First-principles data

crystal, symmetry, case, theory, result
orthorhombic AlRe2B2, No. 65, "(110)-oriented surface, 5.9 Å thick film", r2SCAN meta-GGA, density of states N(E) averaged over approximately EF ± 0.2 eV 0.650 states/eV per atom
4H-SnS2, -, "2D form, 4L", PET-MAD-S 1.6+D3(BJ) (machine-learned potential), cleavage energy 0.3 J m-2